Calculated properties

| Crystal | Space group | System | Method | Remark | Result |
|---|---|---|---|---|---|
| Hf3Si2 | P4/mbm | - | r2SCAN | - | density of states N(E) averaged over approximately EF ± 0.4 eV 0.614 states/eV per atom |
| Ca₆PbSr | P4/mmm | neutral interstitial Ca, 32-atom cell | PBEsol | - | density of states N(E) averaged over approximately EF ± 0.4 eV 0.938 states/eV per atom |
| Si₄TiZr | Amm2 | As dopant on a Si site (site 4 of 4), 1 in 20 | r2SCAN | - | density of states N(E) averaged over approximately EF ± 0.4 eV 0.293 states/eV per atom |
| CHf₂S | R-3m | neutral H interstitial, 28-atom cell | LDA | - | density of states N(E) averaged over approximately EF ± 0.4 eV 0.259 states/eV per atom |
| BaNb₃O₆ | R3m | Ta dopant on a Nb site, 1 in 9 | r2SCAN | - | density of states N(E) averaged over approximately EF ± 0.4 eV 0.362 states/eV per atom |
| Al₂CuMg | Cmcm | neutral Mg vacancy defect, 32-atom cell | r2SCAN+rVV10 | - | density of states N(E) averaged over approximately EF ± 0.4 eV 0.274 states/eV per atom |
| Cu₃Ni | C2/m | - | PBEsol | doubtful: the average over energy may be far from the value at the Fermi level itself, and can even change the other way | density of states N(E) averaged over approximately EF ± 0.4 eV 0.523 states/eV per atom |
| Cr4GaAlC2 | P-6m2 | Cd substituting for Al, 1 in 4 | LAK | - | density of states N(E) averaged over approximately EF ± 0.4 eV 0.674 states/eV per atom |
| ZrTa3C4 | Pm-3m | B substituting for C (next to 4 Ta and 2 Zr), 1 in 16 | LDA | doubtful | density of states N(E) averaged over approximately EF ± 0.4 eV 0.298 states/eV per atom |
| RhRu₁₁ | Amm2 | neutral H interstitial, 36-atom cell | AM05 | - | density of states N(E) averaged over approximately EF ± 0.4 eV 0.797 states/eV per atom |
| B₆Co₂₁Mn₂ | Fm-3m | - | PBE | - | density of states N(E) averaged over approximately EF ± 0.4 eV 1.174 states/eV per atom; spin polarisation near the Fermi level -32.34 %; largest single-site spin moment (m_max) 2.802 μB |
| AgLi₂P | P6₃/mmc | - | r2SCAN | - | density of states N(E) averaged over approximately EF ± 0.4 eV 0.053 states/eV per atom |
| orthorhombic dimolybdenum carbide | - | - | PBE | - | density of states N(E) averaged over approximately EF ± 0.4 eV 0.589 states/eV per atom |
| IrRuSi₄ | P4/mmm | - | r2SCAN | - | density of states N(E) averaged over approximately EF ± 0.4 eV 0.506 states/eV per atom |
| CNZr₂ | P4/mmm | - | PBE | - | density of states N(E) averaged over approximately EF ± 0.4 eV 0.263 states/eV per atom |
| Al3V3N8 | P-6 | neutral Al-on-V antisite, 28-atom cell | PBE | doubtful: a reported test of magnetic order or of stability may not show what is said of it | density of states N(E) averaged over approximately EF ± 0.4 eV 0.017 states/eV per atom |
| N₃TaTiZr | P3m1 | W dopant on a Ta site, 1 in 4 | LDA | - | density of states N(E) averaged over approximately EF ± 0.4 eV 0.371 states/eV per atom |
| H-phase AlNTi₂ | - | neutral O interstitial, 32-atom cell | PBEsol | - | density of states N(E) averaged over approximately EF ± 0.4 eV 0.429 states/eV per atom |
| PtNi3Al4 | C2/m | Pb substituting for Pt, 1 in 4 | PBEsol | - | density of states N(E) averaged over approximately EF ± 0.4 eV 0.351 states/eV per atom |
| C40 vanadium disilicide | - | - | PBE | - | density of states N(E) averaged over approximately EF ± 0.4 eV 0.463 states/eV per atom |
| Ga₄Ti₂Y | I4/mmm | neutral H interstitial, 28-atom cell | r2SCAN+rVV10 | - | density of states N(E) averaged over approximately EF ± 0.4 eV 0.631 states/eV per atom |
| Ga₂Pt | I4/mmm | under -0.8% of biaxial strain in the (001) plane | r2SCAN | - | density of states N(E) averaged over approximately EF ± 0.4 eV 0.373 states/eV per atom |
| BC₂Sc₂ | I4/mmm | Zr dopant on a Sc site, 1 in 10 | AM05 | - | density of states N(E) averaged over approximately EF ± 0.4 eV 0.347 states/eV per atom |
| hexagonal-diamond germanium | - | - | PBEsol | - | density of states N(E) averaged over approximately EF ± 0.4 eV 0.070 states/eV per atom |